Q: What does DFT-r2SCAN give for SrAg2S2 [P-3m1, No. 164]?
A: The mass density is 5.47 g/cm3, the signed distance to the hull of all other phases (positive above) is 2 meV per atom and the cohesion energy is 3.75 eV atom⁻¹.

Q: What does DFT-r2SCAN give for Sc2MoO6 [P42/mnm]?
A: The mass density is 4.45 g/cm3, the signed distance to the hull of all other phases (positive above) is 50 meV per atom and the cohesion energy is 6.47 eV atom⁻¹.

Q: What does DFT-r2SCAN give for GdCoGa5 [P4/mmm, No. 123]?
A: The mass density is 7.83 g/cm3, the signed distance to the hull of all other phases (positive above) is 0 meV per atom, the cohesion energy is 3.71 eV atom⁻¹ and the density of states at the Fermi level is 0.27 per eV per atom.

Task: estimate the DFT-r2SCAN result for YTa3N6 [Ia-3, No. 206].
Answer: mass density 9.55 g/cm3, signed distance to the hull of all other phases (positive above) 44 meV per atom and cohesion energy 7.06 eV atom⁻¹

Task: estimate the DFT-r2SCAN result for ilmenite magnesium metastannate.
Answer: mass density 5.62 g/cm3, signed distance to the hull of all other phases (positive above) 9 meV per atom and cohesion energy 5.01 eV atom⁻¹

Q: What does DFT-r2SCAN give for Y3Ni4As4 [Immm, No. 71]?
A: The mass density is 7.08 g/cm3, the signed distance to the hull of all other phases (positive above) is 52 meV per atom, the cohesion energy is 4.89 eV atom⁻¹ and the density of states at the Fermi level is 0.42 per eV per atom.

Q: What does DFT-r2SCAN give for yttrium oxytelluride [P-3m1, No. 164]?
A: The mass density is 5.89 g/cm3 and the cohesion energy is 6.41 eV atom⁻¹.

Task: estimate the DFT-r2SCAN result for LaAsSe3 [Pna21, No. 33].
Answer: mass density 5.55 g/cm3, signed distance to the hull of all other phases (positive above) 44 meV per atom and cohesion energy 4.09 eV atom⁻¹

Q: What does DFT-r2SCAN give for AcNb4O6 [P4/mmm, No. 123]?
A: The mass density is 8.11 g/cm3, the signed distance to the hull of all other phases (positive above) is 2 meV per atom, the cohesion energy is 6.89 eV atom⁻¹ and the density of states at the Fermi level is 0.34 per eV per atom.

Task: estimate the DFT-r2SCAN result for Hf7N8 [P-1, No. 2].
Answer: mass density 12.39 g/cm3, signed distance to the hull of all other phases (positive above) -5 meV per atom, cohesion energy 7.43 eV atom⁻¹ and density of states at the Fermi level 0.20 per eV per atom

Task: estimate the r²SCAN+U result for BaTe2O6 [Cmcm, No. 63].
Answer: mass density 6.12 g/cm3 and signed distance to the hull of all other phases (positive above) -21 meV per atom

Q: What does DFT-r2SCAN give for CoInGe [Pnma, No. 62]?
A: The mass density is 8.35 g/cm3, the signed distance to the hull of all other phases (positive above) is 116 meV per atom, the cohesion energy is 3.62 eV atom⁻¹ and the density of states at the Fermi level is 0.57 per eV per atom.